DFT results

Cd5SSe4 (space group R-3m); DFT-PBE; E_f -0.49 eV atom⁻¹
orthorhombic Cd1 Cl2 (space group Pnnm); DFT-PBEsol; ρ 4.169 g/cm³; mean nearest-neighbour distance 2.597 Å; lattice constant a 5.964 Å; b-axis lattice constant 6.318 Å; cell length c 3.875 Å; average Cd-site bond length (6 nearest neighbors) 2.623 Å; vs measured: Cd1 Cl2 (C19, R-3m): density = 4.047 g/cm³
tetragonal Al1 Ga1 Sb2 (space group P-4m2); CHGNet 0.3.0 (machine-learned potential); bulk elastic modulus 42 GPa
tetragonal Al7 La1 N8 (space group P4/mmm); vdW-DF-C09 (remark: doubtful: it includes the strain energy of another functional's geometry); E_f -1.30 eV atom⁻¹